DFT results

Task: estimate the HSE06 on r2SCAN geometries result for a Ga atom (with a share of the trapped electrons; neighbours O at 1.89, 1.89 and 1.91 Å; nearest metal Zn at 2.40 Å; 2.42 Å from the defect) at an O vacancy holding one H (charge -1; as H on metal; the missing O was bonded to 2 Ga and 2 Zn; nearest metals Zn at 2.0 Å, Ga at 2.0 Å, Zn at 2.0 Å, Ga at 2.4 Å and Zn at 3.3 Å) in glassy InGaZnO4 (remark: such values missed their lab check; a learned potential made the glass; metals trap two of the electrons, and in HSE06 such forms are almost never as stable as charge +1).
Answer: ⁷¹Ga C_Q 15.1 MHz and EFG asymmetry parameter η 0.56